Computed values

Within r²SCAN, monoclinic Y2ScAg6 in No. 12 is found to have an average partial charge on yttrium by Bader partitioning of 1.66 e, an average partial charge on scandium by Bader partitioning of 1.56 e and an average partial charge on silver by Bader partitioning of -0.81 e. Within r²SCAN, hexagonal MgIn2Ga6 in No. 191 is found to have an average partial charge on magnesium by Bader partitioning of 1.44 e, an average partial charge on indium by Bader partitioning of 0.31 e and an average partial charge on gallium by Bader partitioning of -0.34 e. tetragonal NiCuSn4 in No. 123 was studied in r²SCAN, where its average partial charge on nickel by Bader partitioning equals -0.45 e, its average partial charge on copper by Bader partitioning equals -0.32 e and its average partial charge on tin by Bader partitioning equals 0.19 e. Within r²SCAN, Co3RhS6 in R-3 is found to have an average partial charge on cobalt by Bader partitioning of 0.80 e, an average partial charge on rhodium by Bader partitioning of 0.60 e and an average partial charge on sulfur by Bader partitioning of -0.50 e. Within r²SCAN, HfAu4In in C2/m is found to have an average partial charge on hafnium by Bader partitioning of 1.93 e, an average partial charge on gold by Bader partitioning of -0.69 e and an average partial charge on indium by Bader partitioning of 0.84 e. Within r²SCAN, trigonal Au7P10I in No. 162 is found to have an average partial charge on gold by Bader partitioning of -0.07 e, an average partial charge on phosphorus by Bader partitioning of 0.09 e and an average partial charge on iodine by Bader partitioning of -0.36 e. Within r²SCAN, tetragonal Yb2Au2Pb in No. 127 is found to have an average partial charge on ytterbium by Bader partitioning of 1.44 e, an average partial charge on gold by Bader partitioning of -1.22 e and an average partial charge on lead by Bader partitioning of -0.45 e. Ba4Ag2In in R-3m was studied in r²SCAN, where its average partial charge on barium by Bader partitioning equals 1.05 e, its average partial charge on silver by Bader partitioning equals -1.39 e and its average partial charge on indium by Bader partitioning equals -1.41 e.